Simulation summary

Q: What does r²SCAN+rVV10 give for the reaction F* + RuO4 → RuO4F* (bound by one of its O in the place of that F) on F-terminated amorphous SiO2 (4.1 F nm⁻²) (surface cell area 1.45 nm²) (remark: one patch of a glass that a learned potential made; the saddle may be that of another motion; the slab has a lower form)?
A: The atoms-in-molecules (AIM) charge of the reacting Si atom at the transition state is 3.36 e, the atoms-in-molecules (AIM) charge of the reacting F atom at the transition state is -0.58 e, the atoms-in-molecules (AIM) charge of the reacting Ru atom at the transition state is 2.51 e and the atoms-in-molecules (AIM) charge of the reacting O atom at the transition state is -1.23 e.